DFT results

crystal	space group	system	expt.	functional	result
C₄H₁₀CdN₆OS₂	P2/c, monoclinic	-	-	r2SCAN+rVV10	mean Bader basin volume (Cd) 17.3 Å³; mean Bader basin volume (C) 9.6 Å³; mean Bader basin volume (O) 19.7 Å³; mean Bader basin volume (N) 18.5 Å³; mean Bader basin volume (H) 2.7 Å³; mean Bader basin volume (S) 26.6 Å³
Nb2Ir2GaSb	I-42d	121Sb Mössbauer spectrum	-	r2SCAN	isomer shift against InSb (Sb) 2.94 mm/s; quadrupole coupling (Sb) -0.57 mm/s; field gradient Vzz (Sb) 1.30 ×10²¹ V/m²; field gradient's asymmetry (Sb) 0.00
SrHf₂S₄	Cmcm, orthorhombic	-	-	r2SCAN	unscreened plasma energy of free electrons 2.09 eV; least unscreened plasma energy over polarisations 1.17 eV; lowest plasmon 18.65 eV; sunlight absorbed by an opaque piece 65 %; daylight through a 10 nm film 59 %; width of hyperbolic range 0.71 eV
ScMgPd₄Ga₂	R-3m, rhombohedral	-	-	r2SCAN	mean Bader charge (Sc) 1.63 e; mean Bader charge (Mg) 1.61 e; mean Bader charge (Pd) -0.94 e; mean Bader charge (Ga) 0.26 e
SrPdPtAl₅	Imm2, orthorhombic	-	-	r2SCAN	unscreened plasma energy of free electrons 4.92 eV; least unscreened plasma energy over polarisations 4.41 eV; lowest plasmon 14.57 eV; plasmonic quality −ε1/ε2 at 633 nm 0.22; sunlight absorbed by an opaque piece 38 %; daylight through a 10 nm film 27 %
FePt₉Ga₂	P4/mmm, tetragonal	-	-	r2SCAN	states at Fermi level with spin-orbit coupling 0.68 per eV per atom
ordered Ba₀.₅Sr₀.₅Au	P4/mmm, tetragonal	-	-	r2SCAN	electrons per atom (filled shells, Ba 5p) 6.0; band centre from the Fermi level (filled shells, Ba 5p) -14.30 eV; electrons per atom (filled shells, Au 5d) 9.9; band centre from the Fermi level (filled shells, Au 5d) -4.60 eV
W₇Cr	R-3m, rhombohedral	-	-	r2SCAN	energy of formation 0.07 eV per atom
C₁₀H₁₁NOS	P-1, triclinic	-	-	HSE06	calculated least direct gap 4.82 eV; calculated band gap with spin-orbit coupling 4.80 eV
Hf₃Fe₈Si	R3m, rhombohedral	-	-	r2SCAN	calculated band gap with spin-orbit coupling 0.00 eV
freieslebenite AgPbSbS₃	-	-	-	r2SCAN	mean Bader basin volume (Ag) 21.2 Å³; mean Bader basin volume (Pb) 24.4 Å³; mean Bader basin volume (Sb) 22.3 Å³; mean Bader basin volume (S) 25.9 Å³
CaZrPt2Ga2	P-3m1	-	-	r2SCAN	unscreened plasma energy of free electrons 4.45 eV; least unscreened plasma energy over polarisations 4.01 eV; lowest plasmon 13.42 eV; sunlight absorbed by an opaque piece 47 %; daylight through a 10 nm film 34 %; width of hyperbolic range 0.00 eV
MgZr₃	P4/mmm, tetragonal	-	-	r2SCAN	interband ε2 (0.5 eV) 58; interband ε2 (0.75 eV) 47; interband ε2 (1 eV) 48; interband ε2 (1.25 eV) 39; interband ε2 (1.5 eV) 33; interband ε2 (2 eV) 21
ordered SnTe₀.₇₅Se₀.₂₅	Cmmm, orthorhombic	-	-	r2SCAN+rVV10	reflectance (450 nm) 70 %; reflectance (550 nm) 73 %; reflectance (633 nm) 73 %; reflectance (650 nm) 72 %
Ni₁₂Al₃Si	P4/mmm, tetragonal	-	-	r2SCAN	nearest neighbours (Ni–Ni) 2.44 Å; nearest neighbours (Ni–Si) 2.44 Å; nearest neighbours (Ni–Al) 2.48 Å
Tl₂MnF₆	Fm-3m, cubic	-	-	HSE06	calculated least direct gap 3.81 eV; calculated band gap with spin-orbit coupling 3.77 eV
NiSn	Pbam, orthorhombic	119Sn Mössbauer resonance	-	r2SCAN	mean isomer shift against CaSnO3 or SnO2 1.71 mm/s
C₁₇H₁₄O₆	P-1, triclinic	-	-	r2SCAN+rVV10	electrons per atom (filled shells, C 2p) 2.6; band centre from the valence band top (filled shells, C 2p) -5.47 eV; electrons per atom (filled shells, H 1s) 0.6; band centre from the valence band top (filled shells, H 1s) -6.12 eV; electrons per atom (filled shells, O 2p) 4.3; band centre from the valence band top (filled shells, O 2p) -4.93 eV
K₂CuF₄	Cmce, orthorhombic	-	K2CuF4 (tetragonal): bulk modulus 37.63 GPa (298 K, adiabatic, Hill average of single-crystal constants, Brillouin scattering)	r2SCAN	bulk modulus 43 GPa
AgAuIn	P4/nmm, tetragonal	-	-	r2SCAN	states at the Fermi level 0.34 per eV per atom
SrLaI₄	C2/c, monoclinic	-	-	r2SCAN+rVV10	daylight through a 10 nm film 89 %; width of hyperbolic range 0.67 eV; mean interband ε2 from 800 to 2500 nm 1.1
Sr3Ce3NpN8	R-3m	-	-	r2SCAN	hole mass (along c) 32 m_e
Rb₄Mg₃VF₁₂	Im-3m, cubic	-	-	r2SCAN+U	site moments (V) 2.29 μB
Cs₂KIrF₆	Fm-3m, cubic	-	-	r2SCAN with spin–orbit coupling	r2SCAN gap with the coupling 2.75 eV